Calculated properties

DFT-LDA run on wurtzite Zn0.67Mg0.33O:Sn with 2.08% cation-site substitution and 2.08% of cation sites vacant for charge compensation, unstressed, one Zn30Mg16SnO48 SQS, +P to −P along the lowest unconstrained path located, 48 f.u. switched (remark: not checked against measurements) finished: energy barrier for polarization reversal = 24.5 meV per formula unit
r²SCAN+rVV10 run on wurtzite-structure GaN with 16.7% of its cation sites occupied by Sc, (0001) film, εxx = εyy = -3%, single SQS cell (Ga40Sc8N48), lowest unconstrained switching pathway found, 48 f.u. switched (remark: not checked against measurements) finished: energy barrier for polarization reversal = 116.5 meV per formula unit
r²SCAN run on wurtzite-structure ZnO with 33.3% of its cation sites occupied by Mg, ε = 0% (biaxial), (0001) film, Zn32Mg16O48 SQS supercell, collective wurtzite-to-wurtzite inversion via the layered-hexagonal geometry (remark: not checked against measurements) finished: energy barrier for polarization reversal = 204.1 meV per formula unit, E_reversed − E_initial (dopants fixed in place) = -0.1 meV per formula unit
r²SCAN run on HfO2 (Pca2₁), (111)-oriented film under -2% epitaxial (biaxial) strain, coherent switching in which polar and spacer layers interchange (remark: not checked against measurements) finished: energy barrier for polarization reversal = 63.2 meV per formula unit, half of the polarisation reversal 2P_s along the c-axis = 56.1 μC cm⁻²